We ran r2SCAN+rVV10 on Sr2MgIr (R3m) and found that its mean Bader atomic volume of strontium is 34.0 Å^3, its mean Bader atomic volume of magnesium is 11.8 Å^3 and its mean Bader atomic volume of iridium is 57.0 Å^3.

When rhombohedral Mg1 O6 Rb2 Se2 (R$\bar{3}$m) is calculated with r²SCAN, the O NQCC (absolute value) is 8.43 MHz and the maximum oxygen nuclear quadrupole resonance (NQR) frequency is 2.53 MHz.

When rhombohedral Ag1 Au3 S2 (R$\bar{3}$m) is calculated with r2SCAN+rVV10, the C11 is 53.0 GPa, the C12 is 36.4 GPa, the C13 is 63.4 GPa, the C33 is 114 GPa, the C44 is 11.9 GPa and the C14 is -7.8 GPa.

When orthorhombic Ca1 Rh2 Sn4 (Pnma) is calculated with r²SCAN, the per-atom electron population of the occupied Rh(4d) states is 8.5, the E$_F$-referenced center of mass of the occupied Rh 4d partial DOS is -2.57 eV, the per-atom electron population of the occupied Sn(5s) states is 1.5, the E$_F$-referenced center of mass of the occupied Sn 5s partial DOS is -7.56 eV, the per-atom electron population of the occupied Sn(5p) states is 2.7 and the E$_F$-referenced center of mass of the occupied Sn 5p partial DOS is -3.23 eV.

When tetragonal Ba1 Ca2 Sr1 Zn1 (P4/mmm) is calculated with r²SCAN, the G is 9.7 GPa, the elastic modulus is 24.6 GPa, the Poisson's ratio (μ) is 0.26, the ρ$_{calc}$ is 2.71 g cm⁻³, the bulk modulus is 17.2 GPa and the universal elastic anisotropy index is 0.10.

When Sc2Mn3Fe (Cmcm) is calculated with r²SCAN, the g(E$_F$) is 0.53 per eV per atom.

We ran r²SCAN on tetragonal N1 Ti2 Zn1 Zr1 (P4/mmm) and found that its avg. Im ε$_{inter}$ for λ from 800 to 2500 nm is 25.

We ran r²SCAN on orthorhombic Mo1 Nb1 Pt6 (Pmm2) and found that its C44 is 119 GPa, its C55 is 84.7 GPa and its C66 is 59.0 GPa.

When SrGa (Cmcm) is calculated with r²SCAN, the 450 nm reflectance is 41 %, the 550 nm reflectance is 44 %, the 633 nm reflectance is 42 % and the 650 nm reflectance is 43 %.

When orthorhombic La3 P1 S6 (Cmc2$_1$) is calculated with r2SCAN+rVV10, the mean Bader atomic volume of lanthanum is 21.6 Å^3, the mean Bader atomic volume of phosphorus is 19.5 Å^3 and the mean Bader atomic volume of sulfur is 30.8 Å^3.

When orthorhombic Al2 Hf1 Mn1 (Cmcm) is calculated with r²SCAN, the per-atom electron population of the occupied Hf(5d) states is 3.1, the E$_F$-referenced center of mass of the occupied Hf 5d partial DOS is -2.35 eV, the per-atom electron population of the occupied Mn(3d) states is 5.8, the E$_F$-referenced center of mass of the occupied Mn 3d partial DOS is -2.90 eV, the per-atom electron population of the occupied Al(3p) states is 2.4 and the E$_F$-referenced center of mass of the occupied Al 3p partial DOS is -3.40 eV.

When orthorhombic As1 Li1 Sr1 (Pnma) is calculated with r2SCAN shifted to the HSE06 gap, the theoretical energy difference ΔE (absorption onset minus band gap) is 0.46 eV, the direct absorption onset at α = 10 μm⁻¹ is 2.73 eV, the α$_{dir}$(589 nm) is 0.48 per μm and the ideal solar cell efficiency η (thickness L = 0.5 μm, direct absorption) is 16.3 %.